rhombohedral NaInF4 in R-3m; HSE06@PBE; theoretical min. direct gap 6.618 eV
monoclinic In5S5Cl in P2_1/m, +0.75% biaxial strain in the (001) plane; HSE06@PBE; theoretical min. direct gap 2.033 eV
hexagonal zinc monoxide in P6_3mc; HSE06+D3(BJ)-ATM; theoretical min. direct gap 2.344 eV; vs experimental value: ZnO (wurtzite, P63mc): band gap = 3.37 eV (bulk)
KAuS in Cmcm; GW (G0W0@PBE); theoretical min. direct gap 3.419 eV